DFT-r2SCAN gives the C-O interstitial pair in copper (space group Fm-3m, no. 225) (supercell of 108 sites, d(C–O) = 4.34 Å, no host neighbors in common, CN(C–Cu) = 6, CN(O–Cu) = 6) (remark: not checked against measurements; may not be converged with the k-mesh) a binding energy (positive if they attract) of 0.008 eV.

RPBE on rescaled r2SCAN geometries gives the substitutional-interstitial Ru-O pair (Ru on the Al site) in aluminum (space group Fm-3m, no. 225) (supercell of 108 sites, d_pair = 2.23 Å, no host neighbors in common, CN(O–Al) = 3) (remark: not checked against measurements; takes r2SCAN's k-mesh correction, which is too large for this functional) a binding energy (positive if they attract) of -0.616 eV.